DFT results

thallium yttrium gold telluride (Tl₂YAuTe₃) (space group P2₁/m, monoclinic) | r2SCAN+rVV10 | net magnetization: 0.00 μB per atom
PdSeCl (space group P-1) | r2SCAN+rVV10 | net magnetization: 0.00 μB per atom
Li2BaNiO4 (space group I-42m) | r2SCAN+U | net magnetization: 0.50 μB per atom
K2SrBe2F8 (space group R-3m) | r2SCAN | net magnetization: 0.00 μB per atom
potassium lithium cadmium sulfide (K₈Li₈Cd₃S₁₁) (space group P3m1, trigonal) | r2SCAN+rVV10 | net magnetization: 0.00 μB per atom
manganese iron iridium silicide (Mn₂FeIrSi) (space group P2₁, monoclinic) | r2SCAN | net magnetization: 1.29 μB per atom
rubidium sodium yttrium bromide (Rb₂NaYBr₆) (space group Fm3̄m, cubic) | r2SCAN+rVV10 | net magnetization: 0.00 μB per atom
thorium niobium tin germanide (Th₃NbSn₂Ge₃) (space group P6₃/mcm, hexagonal) | r2SCAN | net magnetization: 0.00 μB per atom
lithium cobalt oxide (Li₄CoO₄) (space group Cmcm, orthorhombic) | HSE06 | net magnetization: 0.00 μB per atom
ZrTi2Si2 (space group I4/mmm) | r2SCAN | net magnetization: 0.00 μB per atom
TlAc2CuSe4 (space group Cmcm) | r2SCAN+rVV10 | net magnetization: 0.00 μB per atom
Br2 Cl3 Cs3 Cu2 (space group R32, rhombohedral) | r2SCAN+rVV10 | net magnetization: 0.00 μB per atom
Ge1 K2 Ni4 P3 (space group Pm, monoclinic) | r2SCAN+rVV10 | net magnetization: 0.00 μB per atom
titanium tin oxide (TiSn₂O₆) (space group P4₂/mnm, tetragonal) | PBE | net magnetization: 0.00 μB per atom
hexagonal GeSb₂Te₄ | r2SCAN+rVV10 | net magnetization: 0.00 μB per atom
Li1 O2 Sb1 (space group C2/c, monoclinic) | r2SCAN+rVV10 | net magnetization: 0.00 μB per atom